Calculated properties

Task: estimate the r2SCAN result for Cu2Au6In (Immm) (remark: doubtful: two programs disagree under PBEsol).
Answer: lattice constant c 9.150 Å

Task: estimate the rMS-RPBEl result for the neutral Agᵢ defect in MgY₄Ag₅ (P4/mmm, no. 123) (supercell size: 40 atoms, reference: pure elements) (remark: doubtful: it includes the strain energy of another functional's geometry).
Answer: formation energy 1.86 eV

Task: estimate the HSE06 result for Ni substituting for Cu in YCu4Al2 (I4/mmm) (1 in 16).
Answer: density of states within about 0.4 eV of the Fermi level 0.323 states/eV per atom

Q: What does HSE06 give for a 2D form of CaPb₂Br₆?
A: The computed widest gap near the Fermi level is 4.011 eV and the computed gap between filled and empty levels is 4.011 eV.

Q: What does HSE06 give for the ordered CdS₀.₈Te₀.₂ (100) surface (I4̄m2, no. 119) (thickness t = 8.5 Å)?
A: The computed band gap is 1.80 eV.
In experiments on CdS0.8Te0.2 (alloy), the optical gap is 2.0 eV (film, direct allowed transition, Tauc plot).

Task: estimate the HSE06 result for the neutral Cᵢ defect in V₅P₃ (P6₃/mcm, no. 193) (32-atom host supercell, P-rich regime) (remark: doubtful: it includes the strain energy of another functional's geometry).
Answer: formation energy -1.22 eV

Q: What does rev-vdW-DF2 give for Y₃AsS₂ (Immm, no. 71) (remark: doubtful: it includes the strain energy of another functional's geometry)?
A: The formation energy is -2.04 eV/atom.

Task: estimate the DD-r2SCANH result for wurtzite zinc selenide.
Answer: computed widest gap near the Fermi level 2.900 eV and computed gap between filled and empty levels 2.900 eV
In experiments on ZnSe (P63mc), the band gap is 2.8 eV (wurtzite).

Q: What does HSE06 give for vanadium replacing Ti in Ti₃N (R3̄c, no. 167) (1 of 24 replaced)?
A: The substitution energy is 0.39 eV.

Q: What does LDA give for NiCu₅Al₄ (Cm, no. 8)?
A: The density of states within about 0.4 eV of the Fermi level is 0.316 states/eV per atom.

Task: estimate the r2SCAN result for the In₃Al₂P₃As₂ (100) surface (Imm2, no. 44) (thickness t = 8.2 Å).
Answer: electron affinity 3.94 eV

Q: What does r2SCAN+SOC give for the Au_Pd defect (site 1 of 4) in NbPd₉Ag₂ (P4/mmm, no. 123) (1 of 18 replaced)?
A: The density of states within about 0.4 eV of the Fermi level is 0.741 states/eV per atom.

Task: estimate the vdW-DF2 result for the neutral Zn_Ga defect in Sc₄RhZnGa₂ (R3̄m, no. 166) (supercell size: 32 atoms, reference: pure elements) (remark: doubtful: it includes the strain energy of another functional's geometry).
Answer: formation energy 0.14 eV

Task: estimate the PBEsol result for the (010) surface of Y3RhPd2InSn2 (Amm2) (6.6 Å film).
Answer: work function 3.50 eV

Task: estimate the WC result for a (111) film of Pt (about 9 Å thick, with Co for the outermost Pt).
Answer: net magnetic moment 1.16 μB/atom

Task: estimate the HSE06 result for the WPt₅Zn₄ (101) surface (P4/mmm, no. 123) (thickness t = 11.0 Å) (remark: doubtful: it includes the strain energy of another functional's geometry).
Answer: surface energy 2.05 J/m2

Q: What does r2SCAN give for YScCO (C2/m, no. 12)?
A: The lattice constant a is 6.145 Å, the lattice constant b is 3.548 Å, the lattice constant c is 11.56 Å, the density is 4.334 g/cm³, the mean distance to the nearest neighbour is 2.216 Å and the mean distance from Sc to its 4 nearest neighbours is 2.213 Å.

Task: estimate the r2SCAN result for the Hf_Sc defect in Sc₂FeCo₃ (R3̄m, no. 166) (1 of 8 replaced).
Answer: lattice constant a 4.968 Å, lattice constant c 11.68 Å, mean distance from the doped site to its 16 nearest neighbours 2.902 Å and change in volume per atom -0.180 %

Task: estimate the PBEsol result for the Cs_K defect in KNp₂Se₆ (Immm, no. 71) (1 of 4 replaced).
Answer: lattice constant a 4.018 Å, lattice constant b 5.403 Å, lattice constant c 21.84 Å, mean distance from the doped site to its 8 nearest neighbours 3.467 Å and change in volume per atom 2.248 %

Task: estimate the r2SCAN+SOC result for the Pb_Al defect in Ba₃AlO₅ (I4/mcm, no. 140) (1 of 8 replaced) (remark: doubtful: it includes the strain energy of another functional's geometry).
Answer: substitution energy 5.45 eV

Task: estimate the HISS result for the (001) surface of KScTi2O6 (C2/c) (8.8 Å film).
Answer: computed smallest direct gap 5.812 eV

Q: What does HISS give for the NiBi₂ (001) surface (Pa3̄, no. 205) (thickness t = 9.7 Å)?
A: The work function is 4.11 eV.

Task: estimate the BEEF-vdW result for the Sc₂ZrN₂ (112̄0) surface (R3̄m, no. 166) (thickness t = 11.2 Å) (remark: doubtful: it includes the strain energy of another functional's geometry).
Answer: surface energy 2.02 J/m2

Q: What does LDA give for Ag3Sn (P63/mmc)?
A: The density of states within about 0.4 eV of the Fermi level is 0.261 states/eV per atom.